First-principles data

We ran DFT (PBEsol) on tetragonal CuHfSc₄ (P4/mmm, no. 123) (using the Sc₄HfAg cell parameters) and found that its electrical resistivity at 300 K is 95 μΩ cm. When trigonal Lu₂O₂S (P3̄m1, no. 164) is calculated with r2SCAN meta-GGA, the lowest zone-center optical phonon frequency (negative if imaginary) is 103.8 1/cm, the relative permittivity εr (electronic contribution, averaged over directions) is 4.898, the orientationally averaged refractive index in the long-wavelength limit is 2.213 and the birefringence (ne − no) is -0.017. We ran HISS on hexagonal AlLaSi (P6̄m2, no. 187) and found that its electronic density of states near the Fermi level (within about 0.2 eV) is 0.170 states/eV per atom. We ran r2SCAN+D3(BJ)-ATM on cubic BeTe₄Zn₃ (P4̄3m, no. 215) and found that its relative permittivity εr (electronic contribution, averaged over directions) is 7.577, its orientationally averaged refractive index in the long-wavelength limit is 2.753 and its birefringence (ne − no) is 0.000. We ran r2SCAN meta-GGA on cinnabar CdTe ((101̄0) in-plane biaxial strain of +2.4%) and found that its lowest zone-center optical phonon frequency (negative if imaginary) is 20.44 1/cm. When trigonal Mo₃SSe₅ (P3m1, no. 156) is calculated with rVV10 (remark: without LO-TO splitting), the highest phonon wavenumber at q = 0 (without LO–TO splitting) is 352 1/cm. We ran N12 on orthorhombic ordered AlP₀.₅As₀.₂₅Sb₀.₂₅ (Amm2, no. 38) ((001) in-plane biaxial strain of +0.75%) and found that its strain-induced change in total energy is 0.869 meV atom⁻¹ and its mean biaxial stress (tension positive) is 0.873 GPa. When trigonal P₂Sb₂TaTi₃ (P3m1, no. 156) (using the ZrTi₃Sb₂P₂ cell parameters) is calculated with DFT (PBEsol) (remark: without LO-TO splitting), the highest phonon wavenumber at q = 0 (without LO–TO splitting) is 413 1/cm. We ran HSE06 hybrid DFT on tetragonal Ca₂Ni (I4/mcm, no. 140) (using the Ca₂Rh cell parameters) and found that its calculated band gap is 0.0 eV. We ran DFT (PBEsol) on cubic GaOSr₃ (Pm3̄m, no. 221) and found that its ν (Hill average) is 0.299, its isotropic aggregate VP is 3.945 km/s, its isotropic aggregate VS is 2.114 km/s and its elastic Debye temperature θD is 237.1 K. When cubic TiW (Fd3̄m, no. 227) is calculated with PET-OMAD-S (machine-learned potential), the volume is 16 Å³/atom. When tetragonal Al₄CuSi (I4₁/amd, no. 141) is calculated with r2SCAN meta-GGA, the phonon-limited in-plane resistivity ρab at 300 K is 12.48 μΩ cm, the e-ph resistivity at 300 K (I ∥ c) is 13.08 μΩ cm, the electron-phonon coupling constant λ is 0.376 and the electron mean free path at 300 K is 11.44 nm. When orthorhombic Cu₂NiP₄PtSr₄ (Imm2, no. 44) ((001) in-plane biaxial strain of -2%) is calculated with DFT (PBEsol), the calculated band gap is 0.0 eV. When Ti2SSeTe2 (P3m1) is calculated with DFT (PBEsol), the electronic density of states near the Fermi level (within about 0.2 eV) is 0.660 states/eV per atom. When IrRh7 (Fm-3m) is calculated with r2SCAN+SOC, the ΔHf is 0.0 eV atom⁻¹. When Sr2MgTe3 (P-3m1) is calculated with PET-OMat-S (machine-learned potential), the ΔHf is -1.4 eV atom⁻¹. When tetragonal Ni₂Si₂V (I4/mmm, no. 139) is calculated with DFT (PBEsol) (remark: without LO-TO splitting), the highest phonon wavenumber at q = 0 (without LO–TO splitting) is 590 1/cm. We ran DFT (PBEsol) on Ru2CoAl4 (R-3m) (+2% uniaxial strain along [11-20]) and found that its electronic density of states near the Fermi level (within about 0.2 eV) is 0.513 states/eV per atom, its strain-induced change in total energy is 3.576 meV atom⁻¹ and its applied uniaxial stress (σ > 0 for tension) is 4.119 GPa. We ran r2SCAN meta-GGA on orthorhombic FeO₃Sc (Amm2, no. 38) (remark: not the ground state) and found that its volume is 13 Å³/atom. When rhombohedral BaGaNiSr (R3m, no. 160) (2 GPa) is calculated with PET-MAD-S 1.6 (machine-learned potential) (remark: without LO-TO splitting), the highest phonon wavenumber at q = 0 (without LO–TO splitting) is 191 1/cm. When rhombohedral ordered In₀.₆Al₀.₄As (R3m, no. 160) is calculated with DFT (PBEsol) (remark: without LO-TO splitting), the highest phonon wavenumber at q = 0 (without LO–TO splitting) is 358 1/cm. We ran WC on tetragonal As₄BeCdSi₂ (I4̄, no. 82) (-2.25% uniaxial strain parallel to [001]) and found that its volume is 21 Å³/atom. When monoclinic In₃ScSe₄Te₂ (Cm, no. 8) is calculated with MACE-MPA-0+D3(BJ) (machine-learned potential), the compression modulus is 32 GPa. We ran PET-OMat-S+D3(BJ) (machine-learned potential) on triclinic AlCdGaS₂SeTe (P1, no. 1) (remark: without LO-TO splitting) and found that its highest phonon wavenumber at q = 0 (without LO–TO splitting) is 431 1/cm.